{"formula": "ordered Ga0.5Al1.5O3", "sg": "R3, No. 146", "case": "substitutional mercury impurity at the aluminum site (Hg_Al) (site 3 of 3), substitution level 1/12", "xc": "PBEsol", "total spin moment m_s of the cell [μ_B]": 1, "largest on-site spin moment [μ_B]": 0.163}
{"formula": "Ge3Si3N8", "sg": "P-6", "case": "Al substituting for Ge, 1 in 6", "xc": "PBE", "remark": "doubtful: the moment doesn't fit the electron count, so bands are partly filled on this k-mesh", "total spin moment m_s of the cell [μ_B]": 0.852, "largest on-site spin moment [μ_B]": 0.183}
{"formula": "ordered InAl0.5Ga0.5S3", "sg": "R3, No. 146", "case": "substitutional lead impurity at the indium site (Pb_In) (site 1 of 2), substitution level 1/6", "xc": "PBEsol", "remark": "doubtful", "total spin moment m_s of the cell [μ_B]": 0.250, "largest on-site spin moment [μ_B]": 0.034}
{"formula": "rutile germanium dioxide", "sg": "P4_2/mnm, No. 136", "case": "substitutional boron impurity at the germanium site (B_Ge), substitution level 1/8", "xc": "PBE+D3(BJ)", "remark": "doubtful: the moment doesn't fit the electron count, so bands are partly filled on this k-mesh", "total spin moment m_s of the cell [μ_B]": 0.656, "largest on-site spin moment [μ_B]": 0.111}
{"formula": "MgZnW2O8", "sg": "P2", "case": "N substituting for O (site 4 of 4), 1 in 16", "xc": "PBE", "total spin moment m_s of the cell [μ_B]": 1, "largest on-site spin moment [μ_B]": 0.482}
{"formula": "HfTiO4", "sg": "Pmc21", "case": "Ta substituting for Hf, 1 in 4", "xc": "r2SCAN", "remark": "doubtful", "total spin moment m_s of the cell [μ_B]": 1, "largest on-site spin moment [μ_B]": 0.201}
{"formula": "GeO8Zr3", "sg": "I-42m, No. 121", "case": "neutral missing zirconium atom (V_Zr) (4-fold site), periodic cell with 24 atoms", "xc": "revPBE", "total spin moment m_s of the cell [μ_B]": 4, "largest on-site spin moment [μ_B]": 0.688}
{"formula": "HfZr3O8", "sg": "Pmm2", "case": "Y substituting for Zr (site 1 of 2), 1 in 6", "xc": "PBEsol", "remark": "doubtful", "total spin moment m_s of the cell [μ_B]": 0.412, "largest on-site spin moment [μ_B]": 0.066}